DFT results

TASK predicts that As substituting for Hg (site 1 of 2) in Cd4Hg2SSe5 (space group R3) (1 in 4) has a calculated widest gap near the Fermi level of 1.456 eV and a calculated gap between filled and empty levels of 0.000 eV. r2SCAN predicts that lithium at the copper position (site 1 of 3) in Ca4Cu3Al intermetallic (space group Pmm2) (1 in 12) has a lattice constant a of 4.240 Å, a lattice constant b of 4.367 Å, a lattice constant c of 10.90 Å, a mean distance from the doped site to its 2 nearest neighbours of 2.584 Å and a change in volume per atom of 1.561 %.